{"formula": "cubic Ga8NbRe", "sg": "No. 221", "xc": "r²SCAN", "net magnetization [μB/atom]": 0.0}